Calculated properties

* ZrTaN3 (zirconium tantalum nitride) [#161]: r²SCAN formation energy from the elements -1.5 eV atom⁻¹
* Bi2Mn2O3S2 [I4/mmm]: r²SCAN+rVV10 formation energy from the elements -1.3 eV atom⁻¹
* intermetallic IrCu2Ag [#187]: r²SCAN formation energy from the elements 0.1 eV atom⁻¹
* intermetallic YFe3 [#166]: r²SCAN formation energy from the elements 0.0 eV atom⁻¹
* Cr2InAs3 [P3m1]: r²SCAN+rVV10 formation energy from the elements -0.3 eV atom⁻¹
* LaAg [Cmcm]: r²SCAN formation energy from the elements -0.3 eV atom⁻¹
* V2AlAs3 (vanadium aluminum arsenide) [#4]: r²SCAN+rVV10 formation energy from the elements -0.6 eV atom⁻¹
* Bi2S5Si [#2]: r²SCAN+rVV10 formation energy from the elements -0.5 eV atom⁻¹
* SSb2Se2 [#166]: r²SCAN+D4 formation energy from the elements -0.3 eV atom⁻¹
* AgBiSeTe [#156]: r²SCAN+rVV10 formation energy from the elements -0.2 eV atom⁻¹
* CrSn2O6 [Pca21]: r²SCAN+U+rVV10 formation energy from the elements -2.0 eV atom⁻¹
* BaCuO2 (barium cuprate) [#5]: HSE06+D3 formation energy from the elements -1.5 eV atom⁻¹
* Ta2S5 (tantalum sulfide) [#71]: r²SCAN+rVV10 formation energy from the elements -0.8 eV atom⁻¹
* Ba2AgNbO6 [Fm-3m]: HSE formation energy from the elements -2.1 eV atom⁻¹
* BiCuNi2O6 [Cmmm]: HSE06+D3 formation energy from the elements -0.9 eV atom⁻¹
* ZnB4Sb3 [P1]: r²SCAN+rVV10 formation energy from the elements 0.0 eV atom⁻¹
* Sr5Ni6C4 [C2/m]: r²SCAN formation energy from the elements -0.1 eV atom⁻¹
* Mn2Si (manganese silicide) [#129]: r²SCAN formation energy from the elements -0.3 eV atom⁻¹
* ordered Sn0.75Ge0.25S [#146]: r²SCAN+rVV10 formation energy from the elements -0.4 eV atom⁻¹
* Ca2F3PSn [#164]: r²SCAN formation energy from the elements -2.9 eV atom⁻¹
* Sn2BiF [R-3m]: r²SCAN+rVV10 formation energy from the elements -0.6 eV atom⁻¹
* Ge2SbSn [#74]: r²SCAN+rVV10 formation energy from the elements 0.1 eV atom⁻¹
* BiScTe3 (bismuth scandium telluride) [#12]: r²SCAN+rVV10 formation energy from the elements -0.8 eV atom⁻¹
* Cu2TaO3 (copper tantalum oxide) [#1]: r²SCAN formation energy from the elements -1.9 eV atom⁻¹